Compound & Space group & Case & Method & Remark & Result \\
\hline
ZnAl & R-3m & - & revPBE & - & D(E) averaged from about 0.2 eV below to about 0.2 eV above E$_{F}$ 0.328 states/eV per atom; Fermi-surface average of v$_{F}$ 14.18 10⁵ m/s \\
Ni$_{5}$CuFe$_{2}$ & Pmmm, #47 & under biaxial strain of +1% in the (001) plane & PW91 & - & D(E) averaged from about 0.2 eV below to about 0.2 eV above E$_{F}$ 0.757 states/eV per atom; spin polarisation in the vicinity of the Fermi level -53.97 %; max. atomic spin moment m$_{s}$ 2.930 Bohr magnetons \\
EuGe2-type CaSi2 & P-3m1 & - & LAK & - & D(E) averaged from about 0.2 eV below to about 0.2 eV above E$_{F}$ 0.120 states/eV per atom; total energy with respect to the R-3m structure 33.31 meV/atom \\
WTaSe$_{2}$Te$_{2}$ & P3m1, #156 & - & rev-vdW-DF2 & - & D(E) averaged from about 0.2 eV below to about 0.2 eV above E$_{F}$ 0.530 states/eV per atom \\
CrWSi$_{4}$ & Cmmm, #65 & +1.6% biaxial (001) strain at constant perpendicular cell length & DFT (LDA) & - & D(E) averaged from about 0.2 eV below to about 0.2 eV above E$_{F}$ 0.123 states/eV per atom; average in-plane normal stress (+ tensile, − compressive) 8.761 GPa \\
LiNbS3 & R-3c & - & DFT (PBEsol) & doubtful & D(E) averaged from about 0.2 eV below to about 0.2 eV above E$_{F}$ 0.107 states/eV per atom \\
MnCoP & P-62m, #189 & +1.5% axial strain in the [1-100] direction & DFT (PBEsol) & - & D(E) averaged from about 0.2 eV below to about 0.2 eV above E$_{F}$ 0.581 states/eV per atom; spin polarisation in the vicinity of the Fermi level -23.75 %; max. atomic spin moment m$_{s}$ 2.678 Bohr magnetons; E$_{strain}$ 2.063 meV/atom; σ (uniaxial, tension positive) 4.150 GPa \\
MoTiN$_{2}$ & P-6m2, #187 & - & DFT (PBEsol) & - & D(E) averaged from about 0.2 eV below to about 0.2 eV above E$_{F}$ 0.345 states/eV per atom; Fermi-surface average of v$_{F}$ 2.083 10⁵ m/s; ħω_p (directional average) 2.192 eV; unscreened plasma energy in the basal plane 2.492 eV; Drude plasma frequency for light polarized along c 1.415 eV; ⟨ρλ⟩ (orientational average) 25.34 10⁻¹⁶ Ω m² \\